{"formula": "interstitial O near the interface of amorphous ZrO2 on amorphous SiO2", "case": "0.6 Å into the amorphous ZrO2 from interface 1, bonded to 2 O at charge +2, bonded to 2 Si + 1 Zr at charge -2", "xc": "HISS", "remark": "one site in one model; a metastable level in HSE06; the defect moves or rebonds away from this site; the same calculation in HSE06 missed its lab check", "+1/0 trap level above the valence band edge of amorphous ZrO2 [eV]": 2.09}
{"formula": "O(2×1)/W(110) with threefold-hollow adsorption at θ_O = 0.5", "case": "Mo atom (in ClMoO2; bonded to 2 O and Cl, and to 2 W of the surface) of reacted MoO2Cl2 (split into ClMoO2 (on W) and Cl (on W)), coverage 0.88 per nm²", "xc": "RPBE ΔSCF on r2SCAN+rVV10 geometries", "remark": "its lab check passed, but had no case like this; its calibration, in a metal, may not carry over; other products may be lower; less sure for a transition metal in a compound", "EB(Mo 3d5/2) (EF = 0, calibrated to one experimental line) [eV]": 228.86}
{"formula": "polar orthorhombic hafnia", "sg": "Pca2_1, No. 29", "case": "Ti–H complex (Ti_Hf–H_i), in its lowest form at each charge", "xc": "DD-r2SCAN", "remark": "the supercell may bias an open shell's anisotropy; not checked against measurements", "strain derivative of the formation energy in charge state 0 under tensile biaxial strain in the (001) plane [meV/%]": 27, "slope of defect formation energy vs. axial tensile strain, uniaxial stress in the [100] direction, q = 0 [meV/%]": 8}
{"formula": "c-boron phosphide", "case": "B-site Na, charge +1, 1 unpaired electron, Na relaxed off the site", "xc": "r2SCAN", "remark": "rough, as its spin state depends on the k-points; rough, as an atom is too loosely held to be harmonic; its structure depends on the supercell's size", "k_stretch(Na–P) for the 2 nearest P neighbouring Na or its starting site [eV/Å²]": 8.6, "longitudinal spring constant between sodium and its 3rd nearest phosphorus atom among the neighbors of its relaxed and initial positions [eV/Å²]": 8.2, "Na–P bond-stretching force constant (4th closest P atom among the neighbours of Na and of its original site) [eV/Å²]": 2.6}
{"formula": "Sc substituting for one Co atom in the outermost layer of the ferromagnetic Co(0001) surface", "xc": "RPBE on rescaled rev-vdW-DF2 geometries", "remark": "the same calculation in rev-vdW-DF2 missed its lab check on pure metals", "incorporation energy of Sc in place of Co with respect to crystalline Sc and ferromagnetic crystalline Co [eV]": -0.91, "energy of segregation from the corresponding site 4.0 Å deep to this site (negative if favorable) [eV]": -1.15}
{"formula": "amorphous In-Zn oxide (In:Zn = 2:1)", "case": "O atom (bonded to 2 In and 1 Zn; 3.24 Å from the defect) at an O vacancy (charge 0; the missing O was bonded to 4 In; nearest metals In at 1.7 Å, In at 2.4 Å, In at 2.5 Å, In at 2.8 Å and Zn at 3.7 Å)", "xc": "LAK on r2SCAN geometries", "remark": "such values missed their lab check; a learned potential made the glass; includes a lasting rearrangement of the glass", "C_Q(¹⁷O) [MHz]": 4.15}
{"formula": "the aqueous equilibrium [Zr(H2PO4)(OH)(H2O)6]²⁺ ⇌ [Zr(HPO4)(OH)(H2O)4]⁺ + 2 H2O + H⁺", "case": "ligand, in any protonation state: phosphate", "xc": "r2SCAN-D4/SMD//B3LYP-D4 with 12 explicit outer waters", "remark": "the same calculation in ωB97M-V/SMD missed its lab check; the method's mean absolute error on like measurements is 2.6 log units", "pK_a at 25 °C": -3.6}
{"formula": "gas-phase dissociative electron attachment e⁻ + V(NtBu)H3 → V(NtBu)H2⁻ + H", "xc": "ωB97M-V//ωB97X-D3(BJ)", "remark": "not checked against measurements; unsure, as CCSD(T) disagrees", "reaction threshold energy from thermochemistry at 0 K [eV]": 0.54}
{"formula": "aqueous Si–N cleavage of the Si(NHSiH3)F2-NHSiH3 cluster model of SiN_x with water as the reactant and NH3 as the promoter", "case": "3 further explicit waters, etchant at 1 mol/L, associative path", "xc": "ωB97M-V/SMD//B3LYP-D4", "remark": "this method missed its lab check", "electronic complexation energy (reactant complex minus separated reactants) [kJ/mol]": -31.5, "Eel(TS1) − Eel(separated reactants) for Si–O bond formation with H transfer [kJ/mol]": -24.9, "electronic energy ΔE of the first intermediate (an adduct) with the separated reactants as zero [kJ/mol]": -97.0, "ΔE(TS2, H transfer) relative to separated reactants [kJ/mol]": -53.5, "ΔE_elec of INT2 (adduct) vs. separated reactants [kJ/mol]": -72.3, "electronic energy of the hydrogen-transfer transition state (TS3) referenced to the infinitely separated reactants [kJ/mol]": -53.4}
{"formula": "gas-phase addition of HBr to MoOCl4 to form Mo(OH)BrCl4", "xc": "ωB97X-D3(BJ)", "Mo partial charge in the first reactant (Hirshfeld scheme) [e]": 0.82, "d(H–Br) of the reacting bond in the second reactant [Å]": 1.42, "Mayer bond order of the reacting H-Br bond in the second reactant": 0.99}
{"formula": "non-crystalline In–Ga–Zn oxide with [In]:[Ga]:[Zn] = 2:1:1", "case": "O atom (of those within 4 Å) whose 1s level changes most at an O vacancy (charge 0)", "xc": "r2SCAN", "remark": "such values missed their lab check; a learned potential made the glass; some sites may ionize in a larger cell; some sites include a lasting rearrangement of the glass", "mean magnitude of the ¹⁷O quadrupolar coupling constant C_Q over 33 sites [MHz]": 3.20, "unsigned ¹⁷O QCC (C_Q), min. over 33 sites [MHz]": 1.72, "largest absolute ¹⁷O NQCC (C_Q) of 33 oxygen sites [MHz]": 5.88, "¹⁷O C_Q magnitude std. dev. (1σ, 33 sites) [MHz]": 1.18, "average of abs(C_Q) for oxygen-17 over the 6 sites where it is bound to 2 In, 1 Ga and 1 Zn [MHz]": 2.88}
{"formula": "hafnon (hafnium orthosilicate)", "case": "B–N complex (B_Si–N_O), charge +3, spin 1/2, about C1 symmetry, nucleus: N with 1 O at 1.17 Å, part of the defect and with the most spin", "xc": "r2SCAN on HSE06 geometries", "remark": "in a test radical the isotropic part was over 25% off the all-electron value", "¹⁴N isotropic hyperfine coupling constant [MHz]": 36.1, "¹⁴N anisotropic hyperfine constant b (A∥ = a + 2b) [MHz]": 43.0}
{"formula": "the reaction SiHBr2* → SiHBr* + Br* on Si-terminated tetragonal WSi2(112)", "xc": "rev-vdW-DF2", "remark": "this method missed its lab check; no saddle, as the path falls straight to the products", "top of the proposed energy profile, referenced to the adsorbed reactant [eV]": 0.09}
{"formula": "α-Al2O3(0001) after hydroxylation, with 5.1 OH/nm² in terminal and 5.1 OH/nm² in bridging positions", "case": "surface O atom (bonded to H and Al, and to Si of the adsorbate; donating an H bond to O; 0.1 Å below the adsorbate-free surface's top heavy atom) beside reacted SiMe3Cl (split into C3H9Si (on O) and Cl (on Al)), coverage 0.73 per nm²", "xc": "r2SCAN on r2SCAN+rVV10 geometries", "remark": "other products may be lower", "Bader atomic charge q(O) in the electronic ground state [e]": -1.53, "QTAIM charge of O in the presence of the core hole, including the hole's charge [e]": -0.94}
{"formula": "a shorted capacitor of polar (Pca21) HfO2 (001) between Cr(110) electrodes", "case": "8 cation planes thick, bcc Cr strained to fit the film, abrupt single-domain model, polarization counted from cubic fluorite", "xc": "spin-polarized r2SCAN+rVV10 on geometries relaxed without spin", "remark": "the same calculation in HSE06 missed its lab check; the electrode is strained by up to 5.4%; sensitive to spin", "EC − EF at the interface that the polarisation points away from [eV]": 1.57, "φBn at the interface where P points from the film into the electrode [eV]": 1.67, "p-type SBH (polarization away from the interface) [eV]": 3.40, "hole barrier Φh at the interface with positive bound polarization charge [eV]": 3.30}
{"formula": "attack of HF(aq) that breaks the Si–N bond of Si(NH2)2(OH)-NHSiH3 (a cluster representing silicon nitride)", "case": "4 further explicit waters, etchant at 1 mol/L, associative path", "xc": "ωB97M-V/SMD//B3LYP-D4", "remark": "this method missed its lab check; the change with temperature is unreliable; probably overstates the barrier, as another protonated group would leave first; ωB97M-V's Si-N barriers are far below those from measured etch rates", "ΔG‡ at 80 °C (maximum rise in G from the reactants or any prior minimum) [kJ/mol]": 57.7, "log10 of the per-bond transition state theory rate in s⁻¹ at 80 °C in 1 M etchant": 4.3}